compound, symmetry, case, theory, remark, result
(100) WNb4Ge3 surface, I4/mcm, d_slab = 10.0 Å, PBEsol+DMFT, -, largest persistent d-electron local moment in the paramagnet 0.224 μ_B; maximum instantaneous local moment of a d shell 1.804 μ_B; quasiparticle mass renormalization 1.118
RuY15O24, R-3, -, PBEsol+DMFT, -, largest persistent d-electron local moment in the paramagnet 0.985 μ_B; maximum instantaneous local moment of a d shell 1.384 μ_B
Pt2V2SSe7, Pm, "point defect S_{Se}^{0} (site 7 of 7), calculated in a cell of 24 atoms", PBEsol+DMFT, -, largest persistent d-electron local moment in the paramagnet 1.348 μ_B; maximum instantaneous local moment of a d shell 2.099 μ_B
Ru4Mn4Ti4Zr3Hf, P-43m, -, PBEsol+DMFT, -, largest persistent d-electron local moment in the paramagnet 0.541 μ_B; maximum instantaneous local moment of a d shell 1.962 μ_B; quasiparticle mass renormalization 1.380
Ni2Pd2PtFe5, P4mm, "point defect Co_{Fe} (next to 4 Fe, 4 Ni and 4 Pd), 20% Co-doped", PBEsol+DMFT, -, largest persistent d-electron local moment in the paramagnet 2.673 μ_B; maximum instantaneous local moment of a d shell 2.852 μ_B
ZnPtRhTi, I-4m2, -, PBEsol+DMFT, -, largest persistent d-electron local moment in the paramagnet 0.092 μ_B; maximum instantaneous local moment of a d shell 1.564 μ_B
Cr2Sr3O8, R-3m, -, PBEsol+DMFT, -, largest persistent d-electron local moment in the paramagnet 0.936 μ_B; maximum instantaneous local moment of a d shell 1.791 μ_B
Cu2Sr4O4BrClI2, Amm2, -, PBEsol+DMFT, -, largest persistent d-electron local moment in the paramagnet 0.825 μ_B; maximum instantaneous local moment of a d shell 0.928 μ_B
V6HfP4, P-6m2, "point defect v_{P}^{0} (9-fold site), calculated in a cell of 33 atoms", PBEsol+DMFT, -, largest persistent d-electron local moment in the paramagnet 0.278 μ_B; maximum instantaneous local moment of a d shell 1.867 μ_B
orthorhombic NiTiSi, Pnma, -, PBEsol+DMFT, -, largest persistent d-electron local moment in the paramagnet 0.087 μ_B; maximum instantaneous local moment of a d shell 1.624 μ_B; quasiparticle mass renormalization 1.193
Ni6PdPt, P4/mmm, "point defect In_{Pd}, 1/4 substitution", PBEsol+DMFT, -, largest persistent d-electron local moment in the paramagnet 0.392 μ_B; maximum instantaneous local moment of a d shell 1.053 μ_B
AlFe2W, P4/mmm, -, PBEsol+DMFT, -, largest persistent d-electron local moment in the paramagnet 0.358 μ_B; maximum instantaneous local moment of a d shell 1.718 μ_B
RuCaBa2O6, I4/m, -, PBEsol+DMFT, not the ground state, largest persistent d-electron local moment in the paramagnet 1.364 μ_B; maximum instantaneous local moment of a d shell 2.064 μ_B
TiNiP, Pnma, -, PBEsol+DMFT, -, largest persistent d-electron local moment in the paramagnet 0.140 μ_B; maximum instantaneous local moment of a d shell 1.626 μ_B; quasiparticle mass renormalization 1.209
Mn5B2Ge, Fmmm, "point defect S_{B}, 1/8 substitution", PBEsol+DMFT, -, largest persistent d-electron local moment in the paramagnet 2.348 μ_B; maximum instantaneous local moment of a d shell 2.876 μ_B
IrRuMoO6, P3m1, -, PBEsol+DMFT, -, largest persistent d-electron local moment in the paramagnet 1.822 μ_B; maximum instantaneous local moment of a d shell 2.164 μ_B